Simulation summary

With r2SCAN on r2SCAN+rVV10 geometries, we obtain for a C atom (bonded to O and Co, and to 3 Mo of the surface; one of 2 alike) of intact adsorbed Co(CO)3(NO) on bare Mo(110) (coverage 0.89 per nm²) a Bader charge of C (ground state) of -0.01 e, a Bader charge of C (with the core hole, counting its charge) of -0.60 e and an adsorbate's gain of Bader electrons with the core hole (which overstates the charge transfer) of 1.05.
Calculations on neutral Si–N bond hydrolysis in Si(CH3)2(NH2)–NHSiH3 (SiCN cluster model) in water (extra explicit H2O: 3, medium: pure water, mechanism: associative) with PBE0-D3(BJ)/SMD//B3LYP-D4 (remark: this method missed its lab check) yield a Gibbs energy of the reactant complex relative to the separated reactants (25 °C) of 11.0 kJ/mol, a Gibbs energy of the intermediate relative to the separated reactants (adduct, 25 °C) of 8.8 kJ/mol, a Gibbs energy of the second transition state relative to the separated reactants (Si-N breaks and 2 H transfers, 25 °C) of 44.1 kJ/mol and a Gibbs energy of the product complex relative to the separated reactants (25 °C) of -21.2 kJ/mol.
Calculations on substitutional germanium on the carbon site (Ge_C) in molybdenum monocarbide [P-6m2] (Δμi ≤ 0 and vacancy E_f ≥ 0 as the only bounds on the rich limits, no limits from other compounds) with PBEsol on r2SCAN geometries (remark: not checked against measurements) yield a solution energy (Mo-rich, Ge from bulk Ge) of 3.32 eV and a solution energy (C-rich, Ge from bulk Ge) of 3.77 eV.
Calculations on S on O's site next to Sc on Hf's site in monoclinic HfO2 [P21/c] (charge 0, spin 1/2, on the O site with 3 Hf at a mean 2.08 Å, about C1 symmetry, nucleus: S with 2 O at 2.35 to 2.62 Å, 1 Sc at 2.41 Å and 3 Hf at 2.44 to 2.85 Å, part of the defect and with the most spin) with DD-PBE0 on HSE06 geometries (remark: this charge is never the stable one) yield a quadrupole coupling eQVzz/h of ³³S of -33.1 MHz and a net spin on the atom (in its Voronoi cell) of 0.537 electrons.
Calculations on [Ag(C5H7O2)(OH)]- (solvent: water) (linear, singlet, ligand bound by 1 C; ligand, in any protonation state: acetylacetonate) with ωB97M-V/SMD//B3LYP-D4 with no outer waters yield a HOMO energy of -8.568 eV, a LUMO energy (may be a diffuse state) of 0.734 eV, a continuum solvation energy of -251.5 kJ/mol and a dipole moment (about the center of mass) of 4.04 D.
Calculations on HF(aq) + Ga(OH)2(NHGaF2(H2O))(H2O)(aq) → Ga(OH)2(NH2)(H2O)(aq) + GaF3(H2O)(aq) (undissociated solutes at 1 mol L⁻¹ in pure water, no explicit solvent molecules) with PBE0-D3(BJ)/SMD//B3LYP-D4 (remark: checked against only a few measurements; the continuum hydrates HF too weakly) yield a Gibbs energy of reaction at 25 °C of -27.6 kJ/mol.
With B3LYP-D4/C-PCM, we obtain for the first transition state in the aqueous oxidation of the Ge-Ge bond of Ge(OH)3-GeH3 (a cluster model of germanium) by H2O2 with HCl (3 further explicit waters, etchant at 1 mol/L, its parts already together, multistep oxidation; at this point: Ge-Cl forms and Ge-Ge breaks) a Ge-Ge distance (bond to the leaving group) of 2.578 Å and a magnitude of the imaginary frequency of 51 cm-1.
With HSE06, we obtain for C on N's site with added H near the interface of Al2O3 on GaN(0001) (6.1 Å into the GaN from interface 2, the N face, (000-1), of GaN against Al2O3) (remark: one site in one model; not checked against measurements) a binding energy (positive if bound) relative to a free H atom (charge 0 before and after) of 3.37 eV, a binding energy (positive if bound) relative to a free H atom (Fermi level at the VBM of GaN) of 3.24 eV, a binding energy (positive if bound) relative to a free H atom (Fermi level at mid-gap of GaN) of 2.56 eV and a binding energy (positive if bound) relative to a free H atom (Fermi level at the CBM of GaN) of 0.95 eV.
Calculations on an O atom (bonded to 4 Zn; 3.74 Å from the defect) at an O vacancy with one H 2.1 Å away (charge -1; as H on metal; the missing O was bonded to 2 In and 2 Zn; the metals nearest to the vacant site are Zn at 1.7 Å, In at 2.0 Å, Zn at 2.3 Å, In at 2.6 Å and Zn at 2.6 Å) in amorphous In-Zn oxide (In:Zn = 1:3) with r2SCAN (remark: such values missed their lab check; a learned potential made the glass; it may ionize in a larger cell; metals trap two of the electrons, and in HSE06 such forms are almost never as stable as charge +1) yield a quadrupole coupling C_Q of ¹⁷O of 3.09 MHz and a field-gradient asymmetry η of 0.34.
With r2SCAN molecular dynamics, we obtain for the recoil ejection of WH from the surface of initially bare W(110), then modified (added H: 1.2 per nm²) (kick along the outward normal to the group WH as a whole with ligands that it shared with its neighbours, which has 10 W-W and 2 H-W bonds to the surface and whose W lies 1.10 Å below the highest atom, 0.85 nm² cell at 0 K, one trajectory after a recoil of 10.74 eV, the departing fragment being the kicked atoms with any ligands that hung on them, less any that have broken away) a greatest force pulling the departing fragment back of 3.91 eV/Å and a rise of the departing fragment at the greatest force of 1.75 Å.
Calculations on cobalt metal [P63/mmc] (isotropic in-plane tensile strain, (0001) orientation, out-of-plane lattice spacing optimized) with r2SCAN (remark: not checked against measurements; this functional wrongly puts hcp cobalt above fcc, which may make its peak early) yield an ideal biaxial strength (first peak of the true stress) of 21.9 GPa and an engineering biaxial strain at the peak stress of 11.1 %.
With PBE0-D3(BJ) on r2SCAN+rVV10 geometries, we obtain for one CO molecule in amorphous phase of TiSi2O6 (guest in the most stable position of one cell, its centre 3.12 Å from the nearest atom of the empty glass, nearest guest–host pair C–Ti at 2.44 Å) (remark: not checked against measurements; a learned potential made the glass) a solution energy (from the free gas, negative if bound) of -0.50 eV.
Calculations on the pre-reactive complex for gas-phase ligand exchange between RuF5 and Al(CH3)2Cl to form RuClF4 and Al(CH3)2F (multiplicity = 4) with ωB97X-D3(BJ) yield an entropy at 298 K and 1 bar relative to the separated reactants of -147.1 J/(mol K), a total Hirshfeld charge on the first reactant's atoms of -0.37 e and a net spin population on the first reactant's atoms of 2.01.
With transition-state theory on rev-vdW-DF2//r2SCAN+rVV10, we obtain for the reaction O-SiH3* + glycol → O-SiH2(OCH2CH2OH)* + H2 (co-reactant's ligand exchange; following O-H* + SiH3(NiPr2) → O-SiH3* + HNiPr2; the grafted Si is bonded to one O of the surface) on (101) surface of α-cristobalite SiO2 with 4.9 Q³ silanols per nm² (periodic cell with a 1.63 nm² cross section) (remark: r2SCAN+rVV10 missed its lab check on barriers; a higher saddle may lie on the way) a log10 of the rate constant of crossing the barrier in s⁻¹ (from the adsorbed state, 300 °C) of 1.0 and a log10 of the rate constant of crossing the barrier in s⁻¹ (from the adsorbed state, 400 °C) of 2.6.
With RPBE//rev-vdW-DF2, we obtain for the reaction Ru(Me-amd)2(CO)2* + H* → Ru(Me-amd)(CO)2* + HMe-amd* on Ru(0001) precovered with 10.1 H per nm² (1.59 nm² cell, HMe-amd: N,N'-dimethylacetamidine, Me-amd: N,N'-dimethylacetamidinate) (remark: the search may have missed a lower arrangement of the layer; the clean surface's value is doubtful; the barrier may be too low, as DFT didn't follow the whole path; the clean surface was searched harder than the layer; the clean surface's cell may differ in width) an energy of the transition state less that on the clean surface, both relative to the gas of 1.16 eV.
With r2SCAN with HSE06 band edges, we obtain for substitutional gallium on the indium site (Ga_In) in ordered In0.25Al0.75As [P-43m] (atomically ordered alloy) an only stable charge of 0.00 e.
Calculations on the gas-phase ligand-exchange reaction PtCl2(CO)2 + GeH4 → PtHCl(CO)2 + GeH3Cl with PW6B95-D3(BJ)//ωB97X-D3(BJ) (remark: not checked against measurements) yield a transition-state enthalpy at 298 K (relative to the separated reactants, singlet path, step 2 of 2) of 100.0 kJ/mol.
Calculations on a shorted capacitor of polar (Pca21) Hf0.5Zr0.5O2 (001) between W(111) electrodes (8 cation planes thick, ordered alloy, bcc W strained to fit the film, abrupt single-domain model, polarization counted from cubic fluorite) with LDA on r2SCAN+rVV10 geometries (remark: the same calculation in r2SCAN+rVV10 missed its lab check; the electrode is strained by up to 6.7%; includes any change in the interface's bonding) yield a change in the electron barrier on polarization switching (pointing away from the electrode minus toward it) of -0.88 eV.
With HSE06, we obtain for the complex formed by a substitutional beryllium dopant and a substitutional beryllium dopant (Be_C–Be_C) in cubic diamond (carbon) (charge +1, spin 1/2, about Cs symmetry, nucleus: C with 4 C at 1.51 to 1.56 Å, 1.51 Å from the atom with the most spin) a principal ¹³C hyperfine value (smallest in size) of -8.93 MHz, a principal ¹³C hyperfine value (middle in size) of -12.5 MHz, a principal ¹³C hyperfine value (largest in size) of -13.7 MHz and a core-polarization part of the isotropic ¹³C hyperfine coupling of 0.36 MHz.
Calculations on the recoil ejection of Al from the surface of clean Al(110) (outward normal recoil of Al (11 Al-Al surface bonds, depth 1.28 Å below the top atom), cell area 0.90 nm², 0 K) with RPBE on r2SCAN geometries (remark: the same calculation in r2SCAN missed its lab check on differences between elements' cohesive energies) yield a frozen-atom removal energy (to take neutral Al far away with every atom frozen) of 3.72 eV.
Calculations on an In atom (bonded to 5 O; 3.41 Å from the defect) at an O vacancy (charge +2; the missing O was bonded to 1 In, 1 Ga and 1 Zn; nearest metals Zn at 1.8 Å, Ga at 2.0 Å, In at 2.6 Å, In at 3.3 Å and In at 3.4 Å) in amorphous In-Ga-Zn oxide (In:Ga:Zn = 3:1:2) with LAK on r2SCAN geometries (remark: such values missed their lab check, which had only other elements; a learned potential made the glass; the structure isn't a minimum in HSE06) yield a quadrupole coupling C_Q of ¹¹⁵In of -161 MHz.
With r2SCAN+rVV10 on r2SCAN geometries, we obtain for Ti_i in a-SiCN:H ([H] = 39 at.%) (net charge +1, mean of the cells) (remark: not checked against measurements; the glass is a bond-switching model; an electronic state is unsure; a lower path may be missing; a saddle is unconfirmed) a barrier to migrate 10 Å from its lowest site of 3.41 eV.
Calculations on the reaction AlH(CH3)2* → AlH(CH3)* + CH3* on Al/Sc-terminated Al3Sc(111) precovered with 10.3 Sc per nm² (1.16 nm² cell) with r2SCAN+rVV10//rev-vdW-DF2 (remark: the same calculation in rev-vdW-DF2 missed its lab check on clean surfaces' barriers; may include the slab's own magnetism; an adsorbed state may be short-lived; the program warned about an electronic state; further bonds break past the saddle) yield a reverse activation barrier from the separately adsorbed products of 0.51 eV.
Calculations on an Al_Co substitutional defect at the Σ5 (310)[001] symmetric tilt GB in CoSi2 (fluorite) (one segregated atom for every 0.89 nm² of boundary) with PBEsol (remark: not checked against measurements; the fracture surfaces are metastable) yield a Rice-Wang change in the work of separation per solute atom (negative if embrittling) (solute at its most stable site on either fracture surface) of -0.84 eV.
With LAK on r2SCAN geometries, we obtain for an O atom (bonded to 1 In and 2 Ga; to 2 In and 2 Ga without the defect; 3.17 Å from the defect) at interstitial H (charge -1; as H on metal; nearest metals In at 1.8 Å, Zn at 2.0 Å, In at 2.6 Å, Ga at 3.0 Å and Ga at 3.2 Å) in amorphous In-Ga-Zn oxide (In:Ga:Zn = 4:1:1) (remark: such values missed their lab check; a learned potential made the glass; usually not the lowest form at this charge) a quadrupole coupling C_Q of ¹⁷O of 4.36 MHz.
With r2SCAN on HSE06 geometries, we obtain for substitutional tungsten on the zirconium site (W_Zr) in monoclinic zirconium oxide [P21/c] (charge -1, spin 3/2, about C1 symmetry, nucleus: O with 2 Zr at 2.03 to 2.08 Å and 1 W at 2.06 Å, 2.06 Å from the atom with the most spin) a quadrupole coupling eQVzz/h of ¹⁷O of -1.37 MHz and a net spin on the atom (in its Voronoi cell) of 0.087 electrons.
Calculations on the reaction Pb* + F* + SiCl4(g) → PbCl* + SiFCl3(g) at a top Pb atom (originally bonded to 7 F) on beta-PbF2 (111) (lateral cell area of 1.35 nm²) with r2SCAN+rVV10 (remark: not checked against measurements; may include a rearrangement of the surface) yield a reaction energy of the ligand's uptake of -0.98 eV.
Calculations on the gas-phase protolysis MoCp2Cl2 + CH3OH → Mo(CH3O)Cp2Cl + HCl with ωB97X-D3(BJ) yield a reaction entropy at 298 K and 1 bar of -35.4 J/(mol K) and a zero-point contribution to the reaction enthalpy of -10.9 kJ/mol.
Calculations on the complex formed by substitutional cadmium on the gallium site and substitutional magnesium on the gallium site (Cd_Ga–Mg_Ga) in zinc-blende gallium(III) phosphide (lowest-energy structure taken separately for each charge) with DD-r2SCAN (remark: the pair may not be bound; not checked against measurements) yield a relaxation volume (charge -2, Fermi level at the valence band top) of 16.7 Å³, a relaxation volume (charge -2, Fermi level at the conduction band bottom) of 22.4 Å³, a slope of the formation energy with tensile biaxial strain in the (001) plane (charge -2, Fermi level at the valence band top, minimum over orientations) of -115 meV/%, a slope of the formation energy with tensile biaxial strain in the (001) plane (charge -2, Fermi level at the valence band top, maximum over orientations) of -94 meV/%, a slope of the formation energy with tensile strain under uniaxial stress along [110] (charge -2, Fermi level at the valence band top, minimum over orientations) of -57 meV/% and a slope of the formation energy with tensile strain under uniaxial stress along [110] (charge -2, Fermi level at the valence band top, maximum over orientations) of -41 meV/%.
Calculations on substitutional boron on the indium site (B_In) in ordered In0.125Al0.875N [Cm] (atomically ordered alloy) with DD-RSH-CAM yield a zero phonon line (electron capture at charge +1) of 3.87 eV, a relaxation energy (electron capture at charge +1) of 1.32 eV, a mean phonon energy (electron capture at charge +1) of 63 meV, a lower bound on the Huang Rhys factor (electron capture at charge +1) of 21.1, a classical barrier to nonradiative capture (electron capture at charge +1) of 1.22 eV and an emission peak if radiative (electron capture at charge +1) of 2.55 eV.
With HSE06 ΔSCF, we obtain for an O atom (bonded to 1 C at 1.48 Å and 1 Si at 1.70 Å with an angle of 119°; 2.6 Å from the defect's centre; 0.9 Å into the amorphous SiO2 from the interface) at an O vacancy (charge 0; 3.1 Å into the amorphous SiO2 from the interface) in a stack of SiO2 film on (11-20)-oriented 4H-SiC (remark: atoms' shifts narrowly missed their lab check; one small model of the interface) a core-level O 1s binding-energy shift (relative to the mean line inside the amorphous SiO2 without the defect) of -0.84 eV.
With r2SCAN+rVV10 on rev-vdW-DF2 geometries, we obtain for an ordered monolayer of the carboxylic acid C19H38O2 (R-COOH → RCOO* + ½ H2, R = octadecyl) on clean Pd(111) (remark: this kind of calculation missed its lab check; r2SCAN+rVV10's magnetism here may be an artefact) a packing density with the lowest energy per molecule (out of 3.81, 4.36 and 5.09) of 4.36 molecules/nm².